Computed values

According to harmonic transition-state theory on rev-vdW-DF2, the surface step Rh(acac)3* + O* → Rh(acac)2* + CH₃C(O)₂CHC(CH₃)O* on the rhodium (100) surface (acac: acetylacetonate) (remark: this method missed its lab check on barriers; the path may rise further; only an estimate, as no saddle converged) has a log10 of the forward rate constant in s⁻¹ (200 °C, per site at unit coverages) of 3.3, a log10 of the forward rate constant in s⁻¹ (300 °C, per site at unit coverages) of 4.9, a log10 of the forward rate constant in s⁻¹ (400 °C, per site at unit coverages) of 6.1 and a log10 of the backward rate constant in s⁻¹ (300 °C, per site at unit coverages) of -4.2.